DFT results

Within r²SCAN+rVV10 with independent particles and HSE06's gap, NaSbBr4 (Pnna) is found to have an ε_∞ (IPA) of 4.69, a V-number of 10.2, a variation of the optical absorption onset with polarisation of 0.17 eV and an abs. coeff. (589 nm) of 0.00 per μm.
Within r²SCAN with independent particles and HSE06's gap, Rb6Hg3Ge4O12 (P1) is found to have an ε_∞ (IPA) of 3.47, a V-number of 15.4, a variation of the optical absorption onset with polarisation of 0.42 eV and an abs. coeff. (589 nm) of 0.00 per μm.
Within r²SCAN with independent particles and r²SCAN's gap, BaInAsO (Cmc21) (gap: own, wavelength: 589, thickness: 500) is found to have an ε_∞ (IPA) of 7.20.
Within r²SCAN with independent particles and HSE06's gap, SnMoO3F2 (P1) is found to have an ε_∞ (IPA) of 4.31, a V-number of 14.7, a variation of the optical absorption onset with polarisation of 0.25 eV, a maximum theoretical power conversion efficiency (PCE) of a solar absorber layer 500 nm thick of 1.4 % and an abs. coeff. (589 nm) of 0.00 per μm.
NaMgAs (sodium magnesium arsenide) (P4/nmm) was studied in r²SCAN+rVV10 with independent particles and HSE06's gap, where its ε_∞ (IPA) equals 7.16, its variation of the optical absorption onset with polarisation equals 0.44 eV, its maximum theoretical power conversion efficiency (PCE) of a solar absorber layer 500 nm thick equals 24.2 % and its abs. coeff. (589 nm) equals 2.67 per μm.
InSn2Br5 (indium tin bromide) (I4/mcm) was studied in r²SCAN+rVV10 with independent particles and HSE06's gap, where its ε_∞ (IPA) equals 6.02, its V-number equals 9.0, its variation of the optical absorption onset with polarisation equals 0.10 eV, its maximum theoretical power conversion efficiency (PCE) of a solar absorber layer 500 nm thick equals 3.4 % and its abs. coeff. (589 nm) equals 0.00 per μm.
Within r²SCAN with independent particles and r²SCAN's gap, CsLu2F7 (Cmmm) (gap: own, wavelength: 165, thickness: 500) is found to have an ε_∞ (IPA) of 2.38.
Within an independent-particle absorption spectrum (r²SCAN+D4, shifted to HSE06's gap), W2O5Cl2 (Cmm2) is found to have an ε_∞ (IPA) of 5.03, a long-wavelength birefringence in the independent-particle approximation of 0.365, an independent-particle refractive index in the long-wavelength limit of 2.24 and a calculated optical absorption edge minus bandgap of 0.06 eV.
Within r²SCAN+rVV10 with independent particles and r²SCAN+rVV10's gap, α-GeTe (R3m) is found to have an ε_∞ (IPA) of 37.68 and a variation of the optical absorption onset with polarisation of 0.16 eV. Experimentally, GeTe (R3m) has an electronic permittivity of 36 (295 K).
InAlSiO4 (Pna21) was studied in r²SCAN with independent particles and HSE06's gap, where its ε_∞ (IPA) equals 3.64, its V-number equals 10.8, its variation of the optical absorption onset with polarisation equals 0.11 eV, its maximum theoretical power conversion efficiency (PCE) of a solar absorber layer 500 nm thick equals 1.3 % and its abs. coeff. (589 nm) equals 0.00 per μm.
magnesium chloride (P-31m) (gap: HSE06, wavelength: 589, thickness: 500) was studied in r²SCAN with independent particles and HSE06's gap, where its ε_∞ (IPA) equals 3.04.
Within r²SCAN with independent particles and HSE06's gap, Cs2Sr(N3)4 (Cmcm) is found to have an ε_∞ (IPA) of 3.20, a V-number of 26.8 and an abs. coeff. (589 nm) of 0.00 per μm.
Within r²SCAN with independent particles and HSE06's gap, actinium chloride (P63/m) (gap: HSE06, wavelength: 589, thickness: 500) is found to have an ε_∞ (IPA) of 3.29.
Within r²SCAN+rVV10 with independent particles and HSE06's gap, Hg3Nb2O2F8 (Cm) is found to have an ε_∞ (IPA) of 4.80, a variation of the optical absorption onset with polarisation of 1.93 eV, a maximum theoretical power conversion efficiency (PCE) of a solar absorber layer 500 nm thick of 17.8 % and an abs. coeff. (589 nm) of 0.00 per μm.
Within r²SCAN with independent particles and r²SCAN's gap, MgNiO3 (magnesium nickel oxide) (R-3) (gap: own, wavelength: 589, thickness: 500) is found to have an ε_∞ (IPA) of 8.80.
Within an independent-particle absorption spectrum (r²SCAN+rVV10, shifted to HSE06's gap), KTiPSe5 (C2/m) is found to have an ε_∞ (IPA) of 7.05, a long-wavelength birefringence in the independent-particle approximation of 0.326, an independent-particle refractive index in the long-wavelength limit of 2.66, a variation of the optical absorption onset with polarisation of 0.18 eV and a calculated optical absorption edge minus bandgap of 0.14 eV.
SbB3O6 (C2) was studied in r²SCAN with independent particles and HSE06's gap, where its ε_∞ (IPA) equals 3.19, its V-number equals 41.1, its variation of the optical absorption onset with polarisation equals 0.30 eV and its abs. coeff. (589 nm) equals 0.00 per μm.
AgHfF5 (I-4) (gap: HSE06, wavelength: 589, thickness: 500) was studied in PBEsol with independent particles and HSE06's gap, where its ε_∞ (IPA) equals 2.19.
Within r²SCAN+rVV10 with independent particles and r²SCAN+rVV10's gap, CsLuInAsTe2 (Cmcm) is found to have an ε_∞ (IPA) of 7.89 and a variation of the optical absorption onset with polarisation of 0.62 eV.
CsGaO2 (I-42d) (gap: HSE06, wavelength: 589, thickness: 500) was studied in r²SCAN with independent particles and HSE06's gap, where its ε_∞ (IPA) equals 3.17.
Within an independent-particle absorption spectrum (r²SCAN+D4, shifted to HSE06's gap), ScTeCl (Pmmn) is found to have an ε_∞ (IPA) of 6.93, a long-wavelength birefringence in the independent-particle approximation of 0.560, an independent-particle refractive index in the long-wavelength limit of 2.63 and a calculated optical absorption edge minus bandgap of 0.55 eV.
YAgS2 (yttrium silver sulfide) (I41md) was studied in r²SCAN with independent particles and HSE06's gap, where its ε_∞ (IPA) equals 6.49, its variation of the optical absorption onset with polarisation equals 0.31 eV, its maximum theoretical power conversion efficiency (PCE) of a solar absorber layer 500 nm thick equals 1.3 % and its abs. coeff. (589 nm) equals 0.00 per μm.
Within an independent-particle absorption spectrum (r²SCAN+rVV10, shifted to HSE06's gap), K3BP2 (C2/c) is found to have an ε_∞ (IPA) of 4.62, a variation of the optical absorption onset with polarisation of 0.39 eV and a calculated optical absorption edge minus bandgap of 0.43 eV.
NaInZrBr6 (sodium indium zirconium bromide) (R3) (gap: HSE06, wavelength: 589, thickness: 500) was studied in r²SCAN with independent particles and HSE06's gap, where its ε_∞ (IPA) equals 4.42.